DFT results

1. BaMgO2 (barium magnesium oxide) (P3_121), (10-12)-oriented surface: HSE06, as a correction to r2SCAN (remark: about 1.5 eV more on a face of like energy) ionization energy of the lowest-energy surface (HSE06) 4.43 eV, electron affinity (EA) from the HSE06 hybrid functional -0.33 eV
2. Hg3SiS2F6 (P-3m1), (0001)-oriented surface: HSE06, as a correction to r2SCAN+rVV10 ionization energy of the lowest-energy surface (HSE06) 8.80 eV, electron affinity (EA) from the HSE06 hybrid functional 4.38 eV
3. Li6LuN3 (lithium lutetium nitride) (R-3m), (01-12)-oriented surface: HSE06, as a correction to r2SCAN ionization energy of the lowest-energy surface (HSE06) 2.88 eV, electron affinity (EA) from the HSE06 hybrid functional 1.37 eV
4. MgZn3Te4 (magnesium zinc telluride) (I-42m), (110)-oriented surface: HSE06, as a correction to r2SCAN+rVV10 ionization energy of the lowest-energy surface (HSE06) 5.83 eV, electron affinity (EA) from the HSE06 hybrid functional 3.38 eV
5. Ba2Ta2O7 (barium tantalum oxide) (Cmcm), (010)-oriented surface: HSE06, as a correction to r2SCAN ionization energy of the lowest-energy surface (HSE06) 8.18 eV, electron affinity (EA) from the HSE06 hybrid functional 3.68 eV
6. Ac2SiCl2 (P-3m1), (0001)-oriented surface: HSE06, as a correction to r2SCAN+rVV10 ionization energy of the lowest-energy surface (HSE06) 4.49 eV, electron affinity (EA) from the HSE06 hybrid functional 3.48 eV
7. Ba4Sr3O2(O2)5 (I4/mmm), (001)-oriented surface: HSE06, as a correction to r2SCAN (remark: from the mean of two faces 0.3 eV apart; the crystal distorts in a learned potential) ionization energy of the lowest-energy surface (HSE06) 5.31 eV, electron affinity (EA) from the HSE06 hybrid functional 1.61 eV
8. cesium hydroselenide (Pnna), (001)-oriented surface: HSE06, as a correction to r2SCAN ionization energy of the lowest-energy surface (HSE06) 4.79 eV, electron affinity (EA) from the HSE06 hybrid functional 0.91 eV